the reaction Rh(acac)(cod)* → Rh(cyclo[CCH2CH2CHCHCH2CH2CH])(acac)* + H* on Rh(211) precovered with 11.2 H per nm², 1.78 nm² cell, acac: acetylacetonate, cod: 1,5-cyclooctadiene / optB88-vdW//rev-vdW-DF2 (remark: the same calculation in rev-vdW-DF2 missed its lab check on clean surfaces' barriers; the clean surface was searched harder than the layer; it binds differently on the clean surface) / transition-state energy relative to that on the clean surface, both referenced to the gas phase 1.24 eV
clean Ir(111), ordered monolayer of the alcohol C8H18O (R-OH → RO* + ½ H2, R = octyl) / BEEF-vdW on rev-vdW-DF2 geometries (remark: not checked against measurements; a thicker slab probably binds a little more strongly; a small difference, which magnifies errors) / differential reaction energy per molecule from 3.93 to 4.49 molecules/nm² (negative = favorable) -0.4 eV / differential reaction energy per molecule from 4.49 to 5.24 molecules/nm² (negative = favorable) 0.8 eV
clean Ru(10$\bar{1}$0), ordered monolayer of the carboxylic acid C9H18O2 (R-COOH → RCOO* + ½ H2, R = octyl), packing density 3.49 molecules/nm², 2 per supercell / r²SCAN+rVV10 on rev-vdW-DF2 geometries (remark: not checked against measurements) / monolayer formation energy per molecule from the uncoated substrate and the vapor (negative values favorable) -2.52 eV / work function of the surface without the monolayer 4.83 eV
hexagonal cobalt metal (Co) (P6$_{3}$/mmc), self-supporting film (orientation (0001), thickness 1.19 nm), thickness: 6 atomic layers, adsorbate: N (ordered, top side only), coverage: 9.6 atoms/nm² / RPBE on rescaled PBEsol geometries / max. site magnetic moment 1.76 μ_B / lowest site magnetic moment (largest moment taken as positive) -0.04 μ_B / summed site magnetic moments Σm_i per 13-atom cell 18.61 μ_B
reaction Al(C2H5)* + H* → Al* + C2H6* on Al/Cu-terminated η2-CuAl(001) (axes b < c < a) / rev-vdW-DF2 (remark: this method missed its lab check; a lower minimum lies just before the saddle) / activation energy relative to the separately adsorbed reactants 1.24 eV
reaction MoCp2Cl2* → Mo(cyclo[CCHCHCHCH])CpCl2* + H* on Mo(110) precovered with 14.3 Al per nm², cell cross-section 1.75 nm^2 / harmonic transition-state theory on r²SCAN+rVV10//rev-vdW-DF2 (remark: the same calculation in rev-vdW-DF2 missed its lab check on clean surfaces' barriers; may be too fast, as any rise to the separated fragments isn't counted) / log10 k$_{fwd}$ (s⁻¹) at 200 °C 8.8 / log10 k$_{fwd}$ (s⁻¹) at 300 °C 9.3 / log10 k$_{fwd}$ (s⁻¹) at 400 °C 9.7 / log10 of the reactive sticking coefficient at 300 °C 0.0
zinc-blende indium monophosphide (F$\bar{4}$3m), interstitial C (C$_{\mathrm{i}}$) diffusion, path: the lowest for long-range travel, charge 0 / HSE06 (remark: a change of spin could lower the barrier; the same calculation in r2SCAN missed its lab check) / lowest eigenvalue of the saddle-point elastic dipole tensor relative to the orientation-averaged ground state (positive for lattice expansion) -5.3 eV / intermediate principal value of the saddle-point elastic dipole tensor relative to the orientation-averaged ground state (positive = expansive) -2.1 eV / max. principal value of the migration dipole tensor, transition state minus orientational average of the ground state (> 0 for expansion) 5.3 eV
conversion of 5 gaseous MoCl$_{4}$ and 32 gaseous SiHCl$_{3}$ into solid Mo$_{5}$Si$_{3}$, 29 gaseous SiCl$_{4}$ and 16 gaseous H$_{2}$ / ωB97M-V with measured sublimation enthalpies and rev-vdW-DF2's formation energy of the solid (remark: this method missed its lab check) / Δ$_{r}$H(298 K) -21.30 eV
adsorbed CH$_{3}$NH$_{2}$ on Pt(111) / detailed balance with unit sticking on r²SCAN+rVV10//rev-vdW-DF2 (remark: the same calculation in rev-vdW-DF2 missed its lab check on binding energies) / log10 of the rate constant for desorption in s⁻¹ at 200 °C 0.3 / log10 of the rate constant for desorption in s⁻¹ at 300 °C 3.1 / log10 of the rate constant for desorption in s⁻¹ at 400 °C 5.0
Si$_{3}$H$_{8}$ adsorbed on (112)-oriented, Si-terminated tetragonal MoSi$_{2}$ after prior adsorption of 14.5 F atoms/nm², cell cross-section 1.24 nm^2 / rev-vdW-DF2 (remark: this method missed its lab check on clean surfaces; the surface itself rearranges; the layer rearranges into a lower form than its reference; may include a further rebuilding of the surface) / E$_{ads}$ (negative if bound) -0.59 eV / shift in adsorption energy vs. the clean surface (positive if weaker) -0.04 eV
B3 aluminium arsenide, Al$_{\mathrm{As}}$, net spin moment: 2 μB for charge 0, 1 μB for charge -1 / HISS + one-dimensional multiphonon theory with HSE06 coupling (remark: from an extrapolated curve; other routes probably dominate; such values missed their lab check badly, and real capture can be far faster) / electron capture cross-section σ$_{n}$ at room temperature via direct multiphonon emission, defect charge q = 0 before capture 1.5e-20 cm²
amorphous InZnO_x (In/Zn = 1/3), O atom (bonded to 3 In; 3.42 Å from the defect) at an O vacancy holding one H (charge +1; as H on metal; the missing O was bonded to 3 In and 1 Zn; nearest metals In at 2.0 Å, In at 2.3 Å, Zn at 2.6 Å, In at 2.7 Å and In at 3.6 Å) / r2SCAN (remark: not checked against measurements; a learned potential made the glass; without the cell's charged background, about 0.2 eV higher per unit of positive charge; with the core hole its sign may differ) / ΔE$_{B}$(O 1s, initial state) with respect to the pristine-film O average -0.34 eV / defect-induced initial-state shift in the O 1s binding energy of the same atom 0.18 eV